DFT results

| Formula | Symmetry | System | Theory | Result |
|---|---|---|---|---|
| HfCu₈In₃ | #156 | neutral Hf on the Cu site (site 4 of 4), 36-site supercell | r2SCAN+SOC | average DOS within approximately ±0.4 eV of the Fermi level 0.378 states/eV per atom |
| (112̄0)-oriented SrPdP surface | #187 | 8.2 Å thick film | DFT (LDA) | average DOS within approximately ±0.2 eV of the Fermi level 0.735 states/eV per atom |
| SrFeN₂ | - | (110) film, ca. 9 Å thick, in the ordered crystal's own setting, outermost N sites occupied by As | DFT (PBEsol) | average nearest-neighbour interatomic distance 1.995 angstrom; thickness d from the bottommost to the topmost atom 9.597 angstrom; first-neighbor distance from a substitutional site to the film's host atoms 2.177 angstrom |
| TiAu | - | (100) film, t ≈ 14 Å, outermost Au atoms replaced with Ag | DFT (r2SCAN) | net magnetic moment μ 0.7 μB/atom |